DFT results

[r²SCAN] O interstitial in the (211) twin boundary of WSi2 with the C11b structure, one solute atom per 0.85 nm² (remark: not checked against measurements): Δ(2γ_int) per solute atom in the Rice-Wang model, solute in the as-cleaved position (negative = embrittling) = -2.13 eV, solute-induced change in work of separation, without solute migration to a more stable surface site = -0.40 J m⁻², ΔE_seg,FS of an interstitial solute from bulk WSi2, no solute repositioning after cleavage (negative if bound) = -4.41 eV
[GGA-PBEsol] Ru_Ti at the (131) twin boundary in C54 TiSi2, one solute atom per 0.73 nm², with a the shortest axis and c the longest (remark: not checked against measurements): Rice-Wang change in work of separation per solute atom, solute at its most stable site on either fracture surface (negative if embrittling) = -0.60 eV
[RPBE] O occupying an interstitial site at the coincidence boundary between Al3Sc(111) and N-terminated TiN(111), one solute atom per 0.87 nm², matched at 1:4 surface cells, rotated by 0°, TiN strained by -3.4% and -3.4% (remark: the same calculation in r2SCAN missed its lab check; an idealized interface, with no sites tried inside the TiN; the fracture surfaces are metastable; the conductor would break within itself first): Δ(2γ_int) per solute atom in the Rice-Wang model, solute on the TiN fracture surface (negative = embrittling) = 2.96 eV
[r²SCAN] bcc W symmetric tilt Σ9 (114)/[1-10] GB with H solute, one solute atom per 0.85 nm² (remark: only its sign was checked against measurements): Rice-Wang change in work of separation per solute atom, solute at its most stable site on either fracture surface (negative if embrittling) = -0.91 eV, ΔW_sep (solute at its lowest-energy fracture-surface site) = -0.17 J m⁻²